Simulation summary

HSE run on Tl2HfO3 (Cmc21) finished: theoretical band gap = 2.88 eV